Computed values

r²SCAN0 predicts that triclinic C5H4N2O3Se2 [P-1, #2] has a theoretical lowest direct band-gap energy E_dir of 4.218 eV. HSE06 predicts that orthorhombic ordered Zn0.75Hg0.25S0.75Te0.125Se0.125 [Imm2, #44] (+1.6% biaxial strain in the (001) plane, other dimensions held) has a theoretical lowest direct band-gap energy E_dir of 1.555 eV, a reciprocal of the direction-averaged inverse hole effective mass of 0.332 m_0, an energy relative to the unstrained structure of 4.644 meV atom⁻¹ and a mean in-plane normal stress in the tension-positive convention of 2.114 GPa.